DFT results

Crystal & Case & Method & Remark & Core-level Ir 4f7/2 binding energy (from the Fermi level, calibrated to one measured line) [eV] & Core-level Ir 4f7/2 binding-energy shift (relative to the substrate's own line) [eV] \\
\hline
pristine iridium (111) substrate & surface Ir atom (bonded to H and 9 Ir; level with the adsorbate-free surface's top heavy atom; one of 2 alike) beside reacted PH3 (split into PH2 (on Ir) and H (on Ir)), coverage 0.98 per nm² & PBEsol ΔSCF on r2SCAN+rVV10 geometries & its lab check passed, but had no case like this; other products may be lower & 60.32 & -0.49 \\